{"formula": "zircon-type scandium orthovanadate", "sg": "I4_1/amd", "case": "holes", "xc": "HSE06 + spin-orbit coupling", "Seebeck coefficient (1e+18 cm⁻³ doping, 900 K) [uV/K]": 828, "Seebeck coefficient (1e+19 cm⁻³ doping, 900 K) [uV/K]": 629, "Seebeck coefficient (1e+20 cm⁻³ doping, 900 K) [uV/K]": 432, "Seebeck coefficient (1e+21 cm⁻³ doping, 900 K) [uV/K]": 243}
{"formula": "α-magnesium orthogermanate", "case": "holes", "xc": "r2SCAN + spin-orbit coupling", "Seebeck coefficient (1e+18 cm⁻³ doping, 900 K) [uV/K]": 809, "Seebeck coefficient (1e+19 cm⁻³ doping, 900 K) [uV/K]": 611, "Seebeck coefficient (1e+20 cm⁻³ doping, 900 K) [uV/K]": 413, "Seebeck coefficient (1e+21 cm⁻³ doping, 900 K) [uV/K]": 220}
{"formula": "BaAgScSe2S", "sg": "Cmcm", "case": "electrons", "xc": "r2SCAN + spin-orbit coupling", "Seebeck coefficient (1e+18 cm⁻³ doping, 900 K) [uV/K]": -656, "Seebeck coefficient (1e+19 cm⁻³ doping, 900 K) [uV/K]": -462, "Seebeck coefficient (1e+20 cm⁻³ doping, 900 K) [uV/K]": -270, "Seebeck coefficient (1e+21 cm⁻³ doping, 900 K) [uV/K]": -109}
{"formula": "tetragonal CsAuCl3 perovskite", "sg": "I4/mmm", "case": "electrons", "xc": "r2SCAN + spin-orbit coupling", "remark": "The undoped crystal's own electrons and holes change the coefficient by 10 μV/K or more up to 10¹⁸ per cm³ at 600 K and up to 10¹⁹ at 900 K, and the second set's often at heavier doping and lower temperature too. Those values hang on the gap, and on giving electrons and holes the same relaxation time. r2SCAN usually makes a gap too narrow. HSE06 gives these bands a gap of 0.94 eV", "Seebeck coefficient (1e+18 cm⁻³ doping, 900 K) [uV/K]": -70, "Seebeck coefficient (1e+19 cm⁻³ doping, 900 K) [uV/K]": -252, "Seebeck coefficient (1e+20 cm⁻³ doping, 900 K) [uV/K]": -223, "Seebeck coefficient (1e+21 cm⁻³ doping, 900 K) [uV/K]": -59}
{"formula": "triclinic Y3AuO6", "sg": "P-1", "case": "electrons", "xc": "HSE06 + spin-orbit coupling", "Seebeck coefficient (1e+18 cm⁻³ doping, 900 K) [uV/K]": -745, "Seebeck coefficient (1e+19 cm⁻³ doping, 900 K) [uV/K]": -546, "Seebeck coefficient (1e+20 cm⁻³ doping, 900 K) [uV/K]": -348, "Seebeck coefficient (1e+21 cm⁻³ doping, 900 K) [uV/K]": -151}
{"formula": "monoclinic K3SiTe3", "sg": "C2/m", "case": "electrons", "xc": "HSE06 + spin-orbit coupling", "Seebeck coefficient (1e+18 cm⁻³ doping, 900 K) [uV/K]": -636, "Seebeck coefficient (1e+19 cm⁻³ doping, 900 K) [uV/K]": -438, "Seebeck coefficient (1e+20 cm⁻³ doping, 900 K) [uV/K]": -245, "Seebeck coefficient (1e+21 cm⁻³ doping, 900 K) [uV/K]": -76}
{"formula": "triclinic Ca5Ge3O11", "sg": "P-1", "case": "electrons", "xc": "HSE06 + spin-orbit coupling", "Seebeck coefficient (1e+18 cm⁻³ doping, 900 K) [uV/K]": -537, "Seebeck coefficient (1e+19 cm⁻³ doping, 900 K) [uV/K]": -340, "Seebeck coefficient (1e+20 cm⁻³ doping, 900 K) [uV/K]": -157}
{"formula": "triclinic Cs2Li2GeO4", "sg": "P-1", "case": "holes", "xc": "r2SCAN + spin-orbit coupling", "remark": "The holes are so heavy that they may hop rather than move in bands, which the calculation assumes", "Seebeck coefficient (1e+18 cm⁻³ doping, 900 K) [uV/K]": 819, "Seebeck coefficient (1e+19 cm⁻³ doping, 900 K) [uV/K]": 621, "Seebeck coefficient (1e+20 cm⁻³ doping, 900 K) [uV/K]": 423, "Seebeck coefficient (1e+21 cm⁻³ doping, 900 K) [uV/K]": 226}
{"formula": "tetragonal Ag2ZnSnTe4", "sg": "I-4", "case": "holes", "xc": "HSE06 + spin-orbit coupling", "Seebeck coefficient (1e+18 cm⁻³ doping, 900 K) [uV/K]": 378, "Seebeck coefficient (1e+19 cm⁻³ doping, 900 K) [uV/K]": 397, "Seebeck coefficient (1e+20 cm⁻³ doping, 900 K) [uV/K]": 216, "Seebeck coefficient (1e+21 cm⁻³ doping, 900 K) [uV/K]": 83}
{"formula": "Ba6Mg7F26", "sg": "Immm", "case": "electrons", "xc": "r2SCAN + spin-orbit coupling", "Seebeck coefficient (1e+18 cm⁻³ doping, 900 K) [uV/K]": -550, "Seebeck coefficient (1e+19 cm⁻³ doping, 900 K) [uV/K]": -353, "Seebeck coefficient (1e+20 cm⁻³ doping, 900 K) [uV/K]": -166}
{"formula": "tetragonal neodymium oxytelluride", "sg": "I4/mmm", "case": "electrons", "xc": "DFT-HSE06", "Seebeck coefficient (1e+18 cm⁻³ doping, 900 K) [uV/K]": -773, "Seebeck coefficient (1e+19 cm⁻³ doping, 900 K) [uV/K]": -575, "Seebeck coefficient (1e+20 cm⁻³ doping, 900 K) [uV/K]": -376, "Seebeck coefficient (1e+21 cm⁻³ doping, 900 K) [uV/K]": -170}
{"formula": "monoclinic Al2Te5", "sg": "C2/m", "case": "electrons", "xc": "HSE06 + spin-orbit coupling", "Seebeck coefficient (1e+18 cm⁻³ doping, 900 K) [uV/K]": -616, "Seebeck coefficient (1e+19 cm⁻³ doping, 900 K) [uV/K]": -419, "Seebeck coefficient (1e+20 cm⁻³ doping, 900 K) [uV/K]": -235, "Seebeck coefficient (1e+21 cm⁻³ doping, 900 K) [uV/K]": -106}
{"formula": "cubic double perovskite strontium zinc tungstate", "case": "holes", "xc": "r2SCAN + spin-orbit coupling", "Seebeck coefficient (1e+18 cm⁻³ doping, 900 K) [uV/K]": 812, "Seebeck coefficient (1e+19 cm⁻³ doping, 900 K) [uV/K]": 613, "Seebeck coefficient (1e+20 cm⁻³ doping, 900 K) [uV/K]": 415, "Seebeck coefficient (1e+21 cm⁻³ doping, 900 K) [uV/K]": 219}
{"formula": "hexagonal SrBe3O4", "sg": "P-62c", "case": "holes", "xc": "r2SCAN + spin-orbit coupling", "Seebeck coefficient (1e+18 cm⁻³ doping, 900 K) [uV/K]": 821, "Seebeck coefficient (1e+19 cm⁻³ doping, 900 K) [uV/K]": 623, "Seebeck coefficient (1e+20 cm⁻³ doping, 900 K) [uV/K]": 426, "Seebeck coefficient (1e+21 cm⁻³ doping, 900 K) [uV/K]": 234}
{"formula": "monoclinic Ba2GeTe2Se2", "sg": "P2_1/m", "case": "holes", "xc": "r2SCAN + spin-orbit coupling", "remark": "The undoped crystal's own electrons and holes change the coefficient by 10 μV/K or more up to 10¹⁸ per cm³ at 900 K, and the second set's often at heavier doping and lower temperature too. Those values hang on the gap, and on giving electrons and holes the same relaxation time. r2SCAN usually makes a gap too narrow. HSE06 gives these bands a gap of 1.42 eV", "Seebeck coefficient (1e+18 cm⁻³ doping, 900 K) [uV/K]": 531, "Seebeck coefficient (1e+19 cm⁻³ doping, 900 K) [uV/K]": 389, "Seebeck coefficient (1e+20 cm⁻³ doping, 900 K) [uV/K]": 204, "Seebeck coefficient (1e+21 cm⁻³ doping, 900 K) [uV/K]": 66}
{"formula": "Ba3In2O5Cl2", "sg": "I4/mmm", "case": "electrons", "xc": "HSE06 + spin-orbit coupling", "Seebeck coefficient (1e+18 cm⁻³ doping, 900 K) [uV/K]": -508, "Seebeck coefficient (1e+19 cm⁻³ doping, 900 K) [uV/K]": -312, "Seebeck coefficient (1e+20 cm⁻³ doping, 900 K) [uV/K]": -133}